O_i in a-In-Ga-O (In:Ga = 1:2), peroxide site, bond lengths at q = 0: O(1)–Ga 1.93 Å, O(1)–In 2.58 Å, O(2)–In 2.09 and 2.22 Å | HISS (remark: a learned potential made the glass; not checked against measurements, and a related check on crystals missed; one site in one model) | transition level ε(2-/0) measured down from the CBM: 1.45 eV | transition level ε(2-/0) measured from the VBM: 2.28 eV
H at an interstitial site in low-density amorphous InGaZnO4, ρ = 4.75 g cm⁻³, sample-averaged value | DD-PBE0 (remark: a learned potential made the glass; not checked against measurements) | energy below the CB edge at which the formation energies of the most stable +1 site and the most stable -1 site cross (hydride only for charge -1): 0.04 eV | depth of the thermodynamic transition level ε(+1/-1) below the CBM, using the most stable site for each charge: 0.33 eV
N on O's site in amorphous In-Ga-Zn oxide (In:Ga:Zn = 3:1:1), at an O site originally bonded to In at 2.03 Å, In at 2.06 Å, In at 2.09 Å | HISS (remark: a learned potential made the glass; not checked against measurements, and a related check on crystals missed; one site in one model) | transition level ε(1-/1+) measured down from the CBM: 0.60 eV | transition level ε(1-/1+) measured from the VBM: 2.41 eV
N_O defect in a-In-Zn-O (In/Zn = 2/1), O site, d(O–In) = 2.09, 2.22, 2.25 Å and d(O–Zn) = 2.47 Å in the defect-free cell | HISS (remark: a learned potential made the glass; not checked against measurements, and a related check on crystals missed; a single hole may be bound too weakly; one site in one model) | transition level ε(0/1+) measured down from the CBM: -0.67 eV | transition level ε(0/1+) measured from the VBM: 3.42 eV
nitrogen substituting for oxygen in amorphous indium gallium zinc oxide (In:Ga:Zn = 3:1:2), in place of an O atom that had two Zn neighbors at 1.93 and 1.94 Å and one In neighbor at 2.05 Å | HSE06 (remark: a learned potential made the glass; not checked against measurements, and a related check on crystals missed; a single hole may be bound too weakly; one site in one model) | transition level ε(0/1+) measured down from the CBM: 0.84 eV | transition level ε(1-/0) measured down from the CBM: 0.30 eV | transition level ε(0/1+) measured from the VBM: 1.36 eV | transition level ε(1-/0) measured from the VBM: 1.90 eV
N_O defect in a-Ga-Zn-O (Ga/Zn = 5/1), on a threefold-coordinated O site with Ga neighbors at 1.84, 1.92 and 1.96 Å in the pristine host | HSE06 (remark: a learned potential made the glass; not checked against measurements, and a related check on crystals missed; the RPA puts such levels lower in energy; one site in one model) | transition level ε(1-/1+) measured down from the CBM: 1.60 eV
N_O defect in a-In-Ga-O (In/Ga = 2/1), oxygen site, original nearest neighbors: Ga 1.81 Å, In 2.14 Å, In 2.28 Å | HISS (remark: a learned potential made the glass; not checked against measurements, and a related check on crystals missed; a single hole may be bound too weakly; one site in one model) | transition level ε(0/1+) measured down from the CBM: 1.54 eV | transition level ε(1-/0) measured down from the CBM: 0.62 eV | transition level ε(0/1+) measured from the VBM: 2.05 eV | transition level ε(1-/0) measured from the VBM: 2.97 eV
an O vacancy in amorphous In-Ga-Zn oxide (In:Ga:Zn = 10:1:1), 177-atom sample no. 3 | HISS (remark: a learned potential made the glass; not checked against measurements; corrected for the glass's own relaxation) | depth of the thermodynamic transition level ε(+2/0) below the CBM, using the most stable site for each charge: -0.45 eV